Computed values

Compound  Functional  Remark  Re-L bond length in the reactant (L = leaving ligand, bound through Cl) [Å]  Summed Wiberg-Mayer bond order to the departing ligand  Compliance-based force constant of the bond that breaks [N/m]  Σq_Bader over the atoms of the leaving ligand, reactant state [e]  Electronic dissociation energy with fragments kept at their geometries in the reactant [kJ/mol]
gas-phase reaction ReCl6 → ReCl5 + Cl  PBE0-D3(BJ)  spin-orbit coupling is treated only roughly  2.269  0.88  191  -0.37  219